| formula | space group | system | functional | lowest optical phonon at the zone centre (negative if imaginary) [cm⁻¹] |
|---|---|---|---|---|
| AgGaTe2 | I-42d | -0.75% uniaxial strain along [110] | r2SCAN meta-GGA | 30.21 |